We ran HSE06+D3(BJ) on fluorite-type lead dioxide and found that its density of states N(E) averaged over approximately EF ± 0.2 eV is 0.174 states/eV per atom and its average Fermi velocity is 2.147 10⁵ m/s.
As measured, AgSbTe2 (Fm-3m) has a band gap of 0.01 eV (very narrow gap, indirect). When silver antimony telluride (AgSbTe₂) (space group Amm2, orthorhombic) is calculated with mBEEF, the calculated energy band gap is 0.0 eV.
When SnCdSSe (space group P2/m) is calculated with r2SCAN, the median photon energy hν for optical transitions is 3.183 eV.
We ran LDA on Cd₃MgS₂Se₂ (space group Cmmm, orthorhombic) and found that its cell volume per atom is 20 Å3/atom.
We ran LDA on intermetallic V₃Pd₂Pt (space group P4/mmm, tetragonal) (+1.6% strain applied along the [110] axis) and found that its density of states N(E) averaged over approximately EF ± 0.2 eV is 0.898 states/eV per atom.
When the lead tin zinc sulfide PbSn₂ZnS₄ (space group P2/m, monoclinic) is calculated with r2SCAN, the ΔEf is -0.4 eV atom⁻¹.
We ran PET-OMat-S (machine-learned potential) on intermetallic Y₃Rh₂PtIn₃ (space group P6̄2m, hexagonal) (remark: without LO-TO splitting) and found that its highest phonon wavenumber at q = 0 (without LO–TO splitting) is 177 cm-1.
When ε-Bi2O3 (space group Pccn) (-3.6% biaxial strain in the (001) plane) is calculated with PBEsol, the conduction-band effective mass is 0.50 m0.